Computed values

When a B-for-Mg substitution (B_{Mg}) in B1 magnesia (charge 0, spin 1/2, about C3v symmetry, nucleus: Mg with 6 O at 2.05 to 2.38 Å, 3.89 Å from the atom with the most spin, mean of 3 alike) is calculated with DFT-HSE06 (remark: the isotropic part lacks core polarization), the isotropic part of the ²⁵Mg hyperfine tensor is -2.77 MHz and the ²⁵Mg axial hyperfine parameter b (A∥ = a + 2b) is -0.17 MHz.